Calculated properties

HISS run on orthorhombic Pt₂ZrHfLa₂ [Ibam, No. 72], (001) facet, 7.0-Å-thick slab finished: calculated Eg = 0.00 eV
PET-OMat-S (machine-learned potential) run on tetragonal Sc₄AsSe₃ [I4/mmm, No. 139] finished: bulk modulus B0 = 80 GPa
PBE0-1/3 run on monoclinic Al₄BaO₇ [C2/c, No. 15], Zn_Al defect (site 2 of 2), site fraction 1/8 finished: calculated largest energy gap near the Fermi level = 4.335 eV, calculated highest occupied to lowest unoccupied eigenvalue gap = 0.000 eV, cell spin magnetic moment = 1 μ_B, max. atomic spin moment ms = 0.252 μ_B
r²SCAN+D3(BJ) run on monoclinic Ga₆ZnCa₂ [C2/m, No. 12], (110) facet, 10.1-Å-thick slab (remark: doubtful: it includes the strain energy of another functional's geometry) finished: γ_surf = 1.03 J m-2
TASK run on monoclinic HgK₂Cl₄ [C2/m, No. 12], (010) facet, 6.2-Å-thick slab finished: EA = 2.76 eV
DFT (PBEsol) run on monoclinic Zn₂Cd₂MgS₅ [Cm, No. 8] finished: isotropic aggregate VS = 2.365 km s⁻¹, Debye temperature ΘD from the average sound velocity = 282.7 K
HSE06 hybrid DFT run on trigonal AlRuSrO₆ [P312, No. 149], (112̄0) facet, 5.0-Å-thick slab finished: net magnetic moment μ = 0.11 Bohr magnetons per atom
DFT (PBEsol) run on La5In2As [I4/mcm], neutral As-on-In antisite, 32-atom cell finished: N(E) within ~0.4 eV of EF = 0.989 states/eV per atom
DFT-LDA run on Ta2NbRu [Fm-3m], (110) surface, 13.5 Å film (remark: doubtful: it includes the strain energy of another functional's geometry) finished: γ_surf = 2.89 J m-2
vdW-DF-C09 run on monoclinic GaIn₂NaI₄ [P2/m, No. 10], V_Ga⁰ defect, 32-atom supercell, referenced to the pure elements (remark: doubtful: it includes the strain energy of another functional's geometry) finished: formation energy = 0.91 eV
r²SCAN+SOC run on monoclinic Pt₂Ca₃Ge₃ [P2₁/m, No. 11], Ptᵢ⁰ defect, simulation box of 32 atoms finished: N(E) within ~0.4 eV of EF = 0.447 states/eV per atom
HSE06 hybrid DFT run on orthorhombic SnZnCoO₄ [Imma, No. 74], V_Co⁰ defect, simulation box of 28 atoms finished: calculated highest occupied to lowest unoccupied eigenvalue gap = 1.484 eV, cell spin magnetic moment = 9 μ_B, max. atomic spin moment ms = 3.200 μ_B
r2SCAN meta-GGA run on tetragonal ZnMnZr₂ [P4/mmm, No. 123], V_Zn⁰ defect, simulation box of 32 atoms finished: average nearest-neighbor outward relaxation at the defect site = -0.089 Å, greatest distance moved by any host atom = 0.090 Å
r2SCAN meta-GGA run on cubic RhRuHf₂ [Fm3̄m, No. 225], V_Ru⁰ defect, simulation box of 32 atoms finished: N(E) within ~0.4 eV of EF = 0.681 states/eV per atom
BEEF-vdW run on Cs4Mg2SnSi [Amm2] finished: formation energy from the elements = -0.05 eV per atom
HSE03 run on CuGaCr4S8 [F-43m], neutral Cu interstitial, 28-atom cell (remark: not the ground state; doubtful: the moment doesn't fit the electron count, so bands are partly filled on this k-mesh) finished: calculated largest energy gap near the Fermi level = 0.511 eV, calculated highest occupied to lowest unoccupied eigenvalue gap = 0.000 eV, cell spin magnetic moment = 24.5 μ_B, max. atomic spin moment ms = 3.211 μ_B
DFT (PBEsol) run on orthorhombic Co₄Mg₂AsP₃ [Amm2, No. 38] finished: average distance between As and its 5 nearest neighbours = 2.289 Å
r2SCAN meta-GGA run on Ga2AlNAs2 [Cm], (010) surface, 3.7 Å film finished: γ_surf = 0.51 J m-2
r²SCAN+rVV10 run on orthorhombic Zn₅Ag₅Ca₂ [Pmmm, No. 47], Ca_Ag⁰ defect (next to 5 Ag, 3 Ca and 4 Zn), simulation box of 24 atoms finished: N(E) within ~0.4 eV of EF = 0.404 states/eV per atom
r²SCAN+rVV10 run on orthorhombic Cs₂GeAs₂ [Ibam, No. 72], Se_As defect, site fraction 1/12 (remark: doubtful: it includes the strain energy of another functional's geometry) finished: ΔE_sub = -0.44 eV
HSEsol run on tetragonal Pb₂CsF₅ [I4/mmm, No. 139], (100) facet, 9.4-Å-thick slab (remark: doubtful: the cells may differ in a second way, such as a distortion that only some of them made, so their differences needn't come from the stated change) finished: EA = 1.02 eV
MACE-MPA-0 (machine-learned potential) run on hexagonal IrScY [P6̄2m, No. 189] finished: lowest zone-center optical phonon frequency (negative if imaginary) = 54.30 cm⁻¹
HSE12s run on BaH4O2Br2 [C2/c], (001) surface, 15.2 Å film (remark: doubtful: it includes the strain energy of another functional's geometry) finished: γ_surf = 0.16 J m-2
GAM run on monoclinic Ni₂Co [C2/c, No. 15] finished: N(E) within ~0.2 eV of EF = 1.148 states/eV per atom, near-EF spin polarization = -76.34 %, max. atomic spin moment ms = 1.905 μ_B